Calculated properties

According to r2SCAN, K₃PCl₆ [Fm3̄m] has a ΔHf of -1.51 eV per atom.

According to PBEsol, In₇P₅As₂ [R3m] has a ΔHf of -0.19 eV per atom.

According to PBE, Ga₃Al₂Sb₅ [C2] has a ΔHf of -0.16 eV per atom.

According to MACE-MPA-0 (machine-learned potential), Fe₃RhCo₂ [Pmma] has a ΔHf of -0.04 eV per atom.